Within r2SCAN+U, Ac3NpO7 (Cmcm, #63) is found to have a formation energy of -3.69 eV per atom. Within r²SCAN, CoNi4Ir2 (C2/m) is found to have a formation energy of 0.01 eV per atom. Within r²SCAN, Rh4Pt3Cu (C2/m) is found to have a formation energy of -0.02 eV per atom. RbHPO3F (P21/c, #14) was studied in r²SCAN, where its formation energy equals -2.29 eV per atom. Within r²SCAN, SrNi4SbAs2 (P4/mmm) is found to have a formation energy of -0.45 eV per atom. Within r²SCAN, CoNi2InC (P4/mmm, #123) is found to have a formation energy of 0.00 eV per atom. Within r²SCAN, Rb2Zn2F7 (Cmmm, #65) is found to have a formation energy of -2.50 eV per atom. Within r2SCAN+U, K2WCl2F4 (C2/m) is found to have a formation energy of -2.55 eV per atom. Within r²SCAN, Mg2O(SO4) (C2/m, #12) is found to have a formation energy of -2.29 eV per atom. Zr2Ru3Sb2 (R3m, #160) was studied in r²SCAN, where its formation energy equals -0.70 eV per atom. Within r2SCAN+rVV10, Li2SbBr6 (Pnnm, #58) is found to have a formation energy of -1.05 eV per atom. Sr3Ca12Al (P4/mmm, #123) was studied in r²SCAN, where its formation energy equals 0.00 eV per atom. Within r²SCAN, Ca5Mg2Zn (Pbam, #55) is found to have a formation energy of -0.07 eV per atom. Ba2Pd3Si5 (Ibam, #72) was studied in r²SCAN, where its formation energy equals -0.59 eV per atom. Within r²SCAN, Fe3Co2 (R-3m, #166) is found to have a formation energy of -0.16 eV per atom. Within r²SCAN, BiCd4O(BO3)3 (Cm, #8) is found to have a formation energy of -1.87 eV per atom. Sr4MnP4 (P42/nmc, #137) was studied in r2SCAN+rVV10, where its formation energy equals -1.12 eV per atom. Within r²SCAN, Ta2FeCoRh2Zn2 (P-4m2, #115) is found to have a formation energy of -0.35 eV per atom. C13H20ClN3O2 (P-1, #2) was studied in r2SCAN+rVV10, where its formation energy equals -0.26 eV per atom. Na2BiS3 (P-1, #2) was studied in r²SCAN, where its formation energy equals -0.86 eV per atom. Within r²SCAN, Pd6AuZn2 (P42/mnm, #136) is found to have a formation energy of -0.32 eV per atom. Within r²SCAN, Sc3RhPtGa3Ge (P-6) is found to have a formation energy of -0.98 eV per atom. CoPt2 (Cmcm, #63) was studied in r²SCAN, where its formation energy equals -0.04 eV per atom. Within r²SCAN, AuTi4N3 (P63/mmc) is found to have a formation energy of -1.59 eV per atom.